DFT results

DFT-r2SCAN gives ZrCl (P-3m1) a mean plasma frequency within the layers in r2SCAN of 2.87 eV.